Calculated properties

ωB97M-V/SMD//B3LYP-D4 run on first transition state in the aqueous cleavage of the In-O bond of [In(OH)3-OSi(OH)3]⁻ (a cluster model of a silicate of In) by HF with H3O⁺, 3 further explicit waters, etchant at 1 mol/L, its parts already together, a path on which the metal first binds the new group; at this point: In-F forms finished: Wiberg bond index (WBI) for the In-O bond to the departing group = 0.45, WBI of the forming In–F bond = 0.15
r2SCAN-D4//ωB97X-D3(BJ) run on gaseous CoH(iPr-amd), name: (N,N'-diisopropylacetamidinato)hydridocobalt (remark: not checked against measurements; a ground state's spin is unsure) finished: IE_ad = 6.95 eV
LAK on r2SCAN geometries run on Ga-Zn-O in the amorphous phase (Ga:Zn at. ratio 1:5), O atom (bonded to 1 Ga and 3 Zn; 2.49 Å from the defect) at interstitial H (charge -1; as H on metal; nearest metals Zn at 1.6 Å, Zn at 1.7 Å, Zn at 2.7 Å, Zn at 2.9 Å and Zn at 3.0 Å) (remark: such values missed their lab check; a learned potential made the glass; usually not the lowest form at this charge; includes a lasting rearrangement of the glass) finished: ¹⁷O NMR quadrupolar coupling parameter C_Q = -2.79 MHz
optB88-vdW//rev-vdW-DF2 run on N2H4* → NH2NH* + H* on acac-precovered Ir(211) (1.6 acac/nm²), 1.82 nm² cell, acac: acetylacetonate (remark: the same calculation in rev-vdW-DF2 missed its lab check on clean surfaces' barriers; the layer has a lower arrangement that the search missed; the layer rearranges into a lower form than its reference; the search may have missed a lower arrangement of the layer; any barrier to entering the layer is left out) finished: energy of the activated complex relative to the reactant in the gas phase = -1.26 eV
r2SCAN+rVV10 run on zinc blende Zn0.67Mg0.33O with Ca on 16.7% of the cation sites, stress-free, one quasi-random Zn24Mg16Ca8O48 cell finished: average Bader charge of Zn = 1.25 e, average Bader charge of Mg = 1.73 e, average Bader charge of Ca = 1.52 e, average Bader charge of O = -1.46 e
TASK run on V_O–NH complex near the a-Al2O3/β-Ga2O3(-201) interface, 1.1 Å into the a-Al2O3 from interface 1 (remark: one site in one model; shallow levels aren't counted; the passivant doesn't stay bonded at the defect; includes a wider rearrangement of the stack; a charge that is stable in HSE06 wasn't tried in r2SCAN) finished: thermodynamically stable charge state with Fermi level at the valence band edge of β-Ga2O3 = 3 e, equilibrium charge state for E_F at E_C of β-Ga2O3 = 0.00 e
ωB97X-D3(BJ) run on pre-reactive complex for the protonolysis reaction In(NH2)2Cl + NH3 → In(NH2)3 + HCl in the gas phase, S = 0 finished: interatomic distance R(In-Cl) for the bond cleaved during the reaction = 2.37 Å, Mayer bond order of the In–Cl bond broken in the reaction = 0.89, interatomic distance R(H-N) for the bond cleaved during the reaction = 1.02 Å, Mayer bond order of the H–N bond broken in the reaction = 0.96, In–N distance (bond formed in the reaction) = 2.31 Å, Mayer bond order for the indium–nitrogen bond established in the course of the reaction = 0.39
LAK ΔSCF on r2SCAN geometries run on amorphous In-Ga-Zn-O (In:Ga:Zn = 1:1:4), Ga atom (with a share of the trapped electrons; neighbours O at 1.86, 1.88 and 1.96 Å; nearest metal Zn at 2.46 Å; 1.83 Å from the defect) at an O vacancy holding one H (charge -1; as H on metal; the missing O was bonded to 1 Ga and 2 Zn; nearest metals Zn at 1.4 Å, Ga at 1.8 Å, Zn at 2.0 Å, Zn at 3.4 Å and In at 3.6 Å) (remark: not checked against measurements; a learned potential made the glass; it may ionize in a larger cell; metals trap two of the electrons, and in HSE06 such forms are almost never as stable as charge +1; without the cell's charged background, about 0.2 eV higher per unit of positive charge) finished: Ga 2p core-level binding energy shift relative to the Ga average in the defect-free film = -1.32 eV
ωB97M-V//ωB97X-D3(BJ) run on gas-phase ligand exchange InCl3 + Si(CH3)3(N(CH3)2) → In(N(CH3)2)Cl2 + SiCl(CH3)3 (remark: not checked against measurements; the saddle lies below the separated products) finished: ΔH‡(298 K) relative to separated reactants on the singlet surface = 22.6 kJ/mol
rev-vdW-DF2 run on Ru(0001), with a quarter layer of O in hcp hollows (2×2), band of the antisymmetric deformation of CH3 bonded to Si (mixed with the antisymmetric deformation of CH3 bonded to N; umbrella of CH3 bonded to N; 7 modes per cell) at the reacting site after the step SiMe3(NMe2) → SiMe3* + NMe2*, in-plane cell area of 1.0 nm² (remark: such values missed their lab check in r2SCAN+rVV10; the product may have lower forms) finished: mean harmonic wavenumber weighted by IR intensity = 1401 1/cm
PBEsol on HSE06 geometries run on hafnium oxide in #29, Mg_{Hf}-La_{Hf}, charge state 0, total spin 1/2, approximate point group C1 (remark: the electron may be partly the host's own) finished: total hafnium spin population = -0.03 electrons, total lanthanum spin population = 0.00 electrons, total magnesium spin population = 0.00 electrons, total oxygen spin population = 1.03 electrons
r2SCAN on r2SCAN+rVV10 geometries run on OH-terminated anatase TiO2(001) (4.7 terminal OH nm⁻²), adsorbed product of the step O-H* + TiCl4 → O-TiCl3* + HCl, surface coverage 0.78 nm⁻² (remark: the real surface's full reconstruction is left out; the product may have lower forms) finished: adsorption-induced vacuum level shift ΔE_vac (relative to the surface without adsorbate) = 0.45 eV
PBEsol on HSE06 geometries run on hexagonal lanthanum oxide, Sb_{La} defect, charge -1, spin 1/2, about Cs symmetry, nucleus: Sb with 3 O at 2.04 to 2.17 Å, part of the defect and with the most spin (remark: this charge is never the stable one; the isotropic part lacks core polarization; in a test radical the isotropic part was over 25% off the all-electron value) finished: isotropic HFCC a_iso of antimony-121 = 228 MHz, axial component (A∥ − A_iso)/2 of the antimony-121 hyperfine tensor = 347 MHz
HSE06 (relaxed in HSE06) run on N on O's site in amorphous Ga-Zn oxide (Ga:Zn = 5:1), at an O site originally bonded to Ga at 1.84 Å, Ga at 1.88 Å, Ga at 1.90 Å (remark: a learned potential made the glass; not checked against measurements, and a related check on crystals missed; one site in one model) finished: E_CBM - E(1+/0) = 1.98 eV, E_CBM - E(0/1-) = 1.43 eV, E(1+/1-) - E_VBM = 1.70 eV, E(1+/0) - E_VBM = 1.43 eV, E(0/1-) - E_VBM = 1.97 eV
DD-r2SCAN + one-dimensional multiphonon theory with HSE06 coupling run on 2H-aluminum nitride, Y_{Al} defect, spin-polarized, total moment 1 μB at charge state +1 and 0 μB at charge state 0 (remark: such values missed their lab check badly, and real capture can be far faster) finished: direct non-radiative multiphonon capture cross-section for holes at room temperature, defect initially in charge state 0 = 1.4e-15 cm²
HSE06 on r2SCAN geometries run on Ga-Zn-O in the amorphous phase (Ga:Zn at. ratio 1:1), Zn atom (bonded to 4 O; 2.44 Å from the defect) at interstitial H (charge +1; as a hydroxyl; nearest metals Ga at 2.4 Å, Zn at 2.4 Å, Ga at 2.7 Å, Ga at 2.7 Å and Zn at 2.9 Å) (remark: such values missed their lab check; a learned potential made the glass; includes a lasting rearrangement of the glass; the sign means little, as η is near 1) finished: ⁶⁷Zn NMR quadrupolar coupling parameter C_Q = -20.9 MHz
r2SCAN+rVV10//rev-vdW-DF2 run on reaction 1/3 [CuI]3(g) + BH3(g) → Cu(s) + BH2I(g) + 1/2 H2(g) (remark: this method missed its lab check, putting depositions too far uphill) finished: reaction energy from total electronic energies = -0.68 eV, ΔG_rxn (200 °C, each gas at 1 bar) = -0.74 eV, ΔG_rxn (300 °C, each gas at 1 bar) = -0.75 eV, ΔG_rxn (400 °C, each gas at 1 bar) = -0.76 eV
r2SCAN+rVV10 run on one Pb atom on free-standing monolayer 1T-HfS2 with two S vacancies, one in each face and as close as they can be, where it lands, in a periodic sheet of 46 atoms (remark: the spin state depends on the k-mesh) finished: highest occupied eigenvalue aligned to the electrostatic vacuum potential on the atom's side = -4.77 eV, energy of the lowest unoccupied state referenced to the atom-side vacuum level = -4.67 eV
LAK on r2SCAN geometries run on P-4m2 GaAlAs2 with 3.4×10²⁰ C atoms/cm³ occupying 1.56% of the As positions, ordered alloy supercell, periodic charge-neutral doping, pristine r2SCAN lattice constants, SOC not included (remark: not checked against measurements) finished: energy difference between the valence band edge and the Fermi level (E_v − E_F) = 0.115 eV, height of the conduction-band minimum (CBM) above the Fermi energy = 1.902 eV
LC-ωPBE-D3(BJ)/SMD//B3LYP-D4 run on the aqueous cleavage of the Si-N bond of Si(CH3)(NH2)2-NHSiH3 (a cluster model of SiCN) by HF with H3PO4, 3 further explicit waters, etchant at 1 mol/L, its parts already together, associative path (remark: this method missed its lab check; probably overstates the barrier, as another protonated group would leave first; another of the molecules may react from a side branch more easily; ωB97M-V's Si-N barriers are far below those from measured etch rates) finished: free energy of activation ΔG_act (25 °C, max. rise from reactants or any prior minimum) = 40.6 kJ/mol, log10 k (Eyring, per bond, k in s⁻¹, 25 °C, 1 M preassociated etchant) = 5.7
rev-vdW-DF2 with HSE06 band edges run on rock salt lead selenide, Na_{i} defect, Δμ_i = 0 for all elements, relative to the elemental phases (remark: a lower state may be missing; not checked against measurements) finished: formation energy with the Fermi level at midgap = 0.02 eV, favored charge state for the Fermi level at the gap center = 1 e
harmonic transition-state theory on optB88-vdW//rev-vdW-DF2 run on reaction of adsorbed MoCl4 with adsorbed Si to form adsorbed MoCl3 and adsorbed SiCl on the Si-terminated (110) facet of Mo5Si3 (remark: the same calculation in rev-vdW-DF2 missed its lab check on barriers; the barrier may be far too high, as the path may not begin at the reactant's lowest pose; the path may not begin at the reactant's pose) finished: log10 of the site-normalized backward rate constant in s⁻¹ at unit coverages, 300 °C = -4.0
r2SCAN+rVV10//rev-vdW-DF2 run on decomposition of Al(CH3)3* to Al(CH3)2* + CH3* on Cp-covered Al/Ni-terminated NiAl(110) at 3.7 Cp/nm², in-plane cell area 1.64 nm² (remark: this method puts whole depositions too far uphill; it may split as it lands; an adsorbed state may be short-lived) finished: reaction energy E_rxn, non-interacting separate adsorbates = 0.35 eV
r2SCAN+rVV10 run on polar o-phase (Pca21) HfO2(001) with NiSi2(110) top and bottom contacts shorted together, 8 cation planes thick, fluorite-type NiSi2 strained to fit the film, abrupt single-domain model, polarization counted from cubic fluorite, polarized from bottom to top, with one O moved from the film's outermost layer into the electrode at the top interface, one per 79 Å², neutral cell, planes counted from the interface that the polarization points away from (remark: not checked against measurements) finished: DOS at the Fermi level in cation layer 1 = 0.045 per eV per cation, DOS at the Fermi level in cation layer 2 = 0.0010 per eV per cation, DOS at the Fermi level in cation layer 3 = 9.6e-05 per eV per cation, DOS at the Fermi level in cation layer 4 = 9.2e-06 per eV per cation, DOS at the Fermi level in cation layer 5 = 3.7e-05 per eV per cation, DOS at the Fermi level in cation layer 6 = 0.00046 per eV per cation